DFT results

## Mg8ZnSe9 (space group P3m1)
r2SCAN+rVV10 results
density: 4.46 g/cm³
energy above competing phases: 41 meV/atom
cohesive energy: 3.61 eV/atom

## magnesium dimolybdate (MgMo2O7) (space group Pa-3)
DFT-r2SCAN results
density: 3.06 g/cm³
cohesive energy: 5.59 eV/atom

## MgTiN2 (space group Fdd2)
DFT-r2SCAN results
density: 4.25 g/cm³
energy above competing phases: 35 meV/atom
cohesive energy: 5.52 eV/atom

## CsHf10RhZn3Bi4 (space group P4mm)
r2SCAN+rVV10 results
density: 10.94 g/cm³
energy above competing phases: 54 meV/atom
cohesive energy: 4.98 eV/atom
states at Fermi level: 0.60 per eV per atom

## Sn3SiO4(PO4)2 (space group P1)
DFT-r2SCAN results
density: 4.34 g/cm³
energy above competing phases: 52 meV/atom
cohesive energy: 5.26 eV/atom

## MoOsB2 (space group P-6m2)
DFT-r2SCAN results
density: 11.87 g/cm³
cohesive energy: 6.71 eV/atom
states at Fermi level: 0.258 per eV per atom

## Hg3Zn7Si10As20 (space group C2)
DFT-r2SCAN results
density: 5.31 g/cm³
energy above competing phases: 19 meV/atom
cohesive energy: 3.10 eV/atom

## PdAu17In36 (space group P4/mmm)
DFT-r2SCAN results
density: 9.94 g/cm³
energy above competing phases: -1 meV/atom
cohesive energy: 3.08 eV/atom
states at Fermi level: 0.36 per eV per atom